Computed values

Q: What does PBEsol give for the neutral Cu vacancy (site 3 of 3) in ordered Ta₀.₅Nb₀.₅CuAl (space group Amm2, orthorhombic) (36-atom supercell) (remark: doubtful: the average over energy may be far from the value at the Fermi level itself, and can even change the other way)?
A: The DOS near EF (about ±0.4 eV) is 0.727 states/eV per atom.

Task: estimate the optB88-vdW result for RhAu₇ (space group Fm3̄m, cubic).
Answer: DOS near EF (about ±0.4 eV) 0.607 states/eV per atom

Task: estimate the LDA result for the neutral Mg vacancy (site 1 of 3) in Mg₅Ag₆Al (space group C2/m, monoclinic) (24-atom supercell).
Answer: DOS near EF (about ±0.4 eV) 0.275 states/eV per atom

Q: What does r2SCAN give for a neutral H interstitial in SrCa3Zn8 (space group P3m1) (36-atom cell)?
A: The DOS near EF (about ±0.4 eV) is 0.413 states/eV per atom.

Q: What does HISS give for a neutral Al self-interstitial in La₂Ir₃CuAl₄ (space group C222, orthorhombic) (30-atom supercell)?
A: The DOS near EF (about ±0.4 eV) is 0.460 states/eV per atom.

Q: What does TM give for C at the N position in Sr₃IrN₃ (space group P6₃/m, hexagonal) (1 out of 12)?
A: The DOS near EF (about ±0.4 eV) is 0.604 states/eV per atom.

Task: estimate the AM05 result for FeCo₂₃Ni₆Cu₆ (space group P31m, trigonal).
Answer: DOS near EF (about ±0.4 eV) 0.971 states/eV per atom, DOS spin polarization near EF -59.09 % and largest on-site spin moment 2.450 μ_B

Task: estimate the r²SCAN+SOC result for In at the Ir position (site 1 of 3) in La₂Ir₄NiGe₃ (space group P4̄m2, tetragonal) (1 out of 12).
Answer: DOS near EF (about ±0.4 eV) 0.671 states/eV per atom